First-principles data

Hf2Se6Sn in C2/m, 2D sheet, 2 layers thick; r2SCAN+D3(BJ); ionization potential 6.11 eV
tetragonal sodium tetrathioantimonate in P-421c; r2SCAN meta-GGA; formation energy -0.96 eV/atom
NbO3Pb in Pm-3m, point defect In_Pb, 14.3% In substitution; r2SCAN meta-GGA; density of states within about 0.4 eV of the Fermi level 0.319 states/eV per atom
(010)-oriented Ba2FN2 surface in C2/c, 8.2 Å thick film; r2SCAN+SOC; electron affinity 0.98 eV
MnO6SnY2 in R3, neutral point defect V_Sn, simulation box of 40 atoms; optB88-vdW; net spin moment of the cell 16 μB; largest spin moment on one atom 4.219 μB
(010)-oriented BaMgSi surface in Pnma, 9.5 Å thick film; HISS+SOC; ionization potential 3.03 eV
B2CuO5Ra in C2; rev-vdW-DF2+U; largest spin moment on one atom 0.688 μB
Ba3Mg2Cu2Sb4 in P-3m1, neutral Ba vacancy (9-fold site), 44-atom cell; SCAN+rVV10 (remark: doubtful: the moment doesn't fit the electron count, so bands are partly filled on this k-mesh); net spin moment of the cell 0.665 μB; largest spin moment on one atom 0.035 μB
(100)-oriented strontium dioxide surface in Cmcm, 10.3 Å thick film; HSE12; ionization potential 5.36 eV
Ga3N2P in P3m1, point defect In_Ga (next to 1 N), 1 in every 12 substituted; DFT-LDA (remark: doubtful: it includes the strain energy of another functional's geometry); substitution energy 1.43 eV
(010)-oriented AuBiCaSe3 surface in P21/m, 8.1 Å thick film; HSE06 hybrid DFT; computed smallest direct gap 1.837 eV
CdIn2S2Se2 in C2, point defect Cl_S, 1 in every 10 substituted; SevenNet-l3i5 (machine-learned potential); substitution energy -0.56 eV
Sc8Se3S4 in C2/m, neutral Se interstitial, 30-atom cell, from the pure elements; OFR2 (remark: doubtful: it includes the strain energy of another functional's geometry); formation energy -3.73 eV
MoNi9Ti2 in P4/mmm, neutral point defect V_Ni (site 1 of 4), simulation box of 48 atoms; HSE06 hybrid DFT; density of states within about 0.4 eV of the Fermi level 0.583 states/eV per atom
Al2As2InN, thin (11-20)-oriented layer, approximately 8 Å thick, indexed in the ordered unit cell, with P on the outermost As sites; HISS; electron affinity 4.08 eV
dehydroxylated pyrophyllite (Al2O11Si4); HSE06+D3(BJ); computed band gap 6.12 eV
ordered Hf0.6Zr0.4S0.2Se1.8 in Cm, 2D sheet, thickness 1 layer; rVV10; ionization potential 5.74 eV
Pd3SeTe3 in Cm; HISS; computed band gap 0.00 eV
Mo2C in P-31m, (10-10) surface, 18.0 Å film; HISS; density of states within about 0.2 eV of the Fermi level 0.518 states/eV per atom
FH4MnO5P in P-1, neutral point defect V_H (site 4 of 4), simulation box of 24 atoms; r2SCAN meta-GGA; computed widest gap near the Fermi level 1.408 eV; computed gap between filled and empty levels 0.568 eV
I5KSn2 in Fmmm, point defect Pb_Sn, 1 in every 8 substituted; LMBJ (remark: doubtful: the cells may differ in a second way, such as a distortion that only some of them made, so their differences needn't come from the stated change); computed widest gap near the Fermi level 2.072 eV; computed gap between filled and empty levels 2.072 eV
BiBrCa4Te2 in I4/mmm; GAM (remark: doubtful); electron effective mass 0.35 m_e
Al4CoIr2La in R-3m, neutral point defect V_Al (13-fold site), 32-atom supercell, referenced to the pure elements; r2SCAN+SOC; formation energy 3.73 eV
Hf2GaN in R3m; PET-MAD-S 1.6 (machine-learned potential); elastic constant C44 104.4 GPa; Poisson's ratio (Hill average) 0.218; longitudinal speed of sound in a polycrystal 4.955 km/s; transverse speed of sound in a polycrystal 2.977 km/s; elastic Debye temperature 393.1 K